Computed values

an isolated pair of neutral He and Zn atoms, lowest electronic state found, head-on collision, by centre-of-mass energy by scalar-relativistic Hartree-Fock (remark: not checked against measurements) → closest-approach distance at 1000 eV 0.2251 angstrom, closest-approach distance at 3000 eV 0.126 angstrom
isolated neutral N–Te atom pair, lowest electronic state found, the interaction energy over the bare nuclei's repulsion by scalar-relativistic r2SCAN (remark: not checked against measurements) → screening function at an interatomic distance of 0.45 Å 0.0887, screening function at an interatomic distance of 0.5 Å 0.0732, screening function at an interatomic distance of 0.6 Å 0.0498, screening function at an interatomic distance of 0.7 Å 0.0346, screening function at an interatomic distance of 0.8 Å 0.0247, screening function at an interatomic distance of 0.9 Å 0.0178
a-InGaZnO (In:Ga:Zn = 3:1:2), mean spectrum of 32 random O atoms, defect-free, 1 eV broadening, energy scale calibrated to ZnO's measured peak by r2SCAN with a full core hole (remark: such values missed their lab check; a learned potential made the glass) → oxygen K-edge XAS onset (0.25 Mb cross-section threshold) 531.68 eV, centroid energy of the O K-edge absorption spectrum between 528 and 548 eV 538.44 eV, energy of the 1st of 2 peaks in the oxygen K-edge X-ray absorption spectrum 533.9 eV, E_peak (O K-edge XAS, 2nd of 2 peaks) 537.1 eV
gas-phase dissociative ionization e⁻ + AlMe(O2CH) → Al(O2CH) + CH3⁺ + 2 e⁻ by ωB97M-V//ωB97X-D3(BJ) (remark: not checked against measurements) → reaction threshold energy from thermochemistry at 0 K 11.43 eV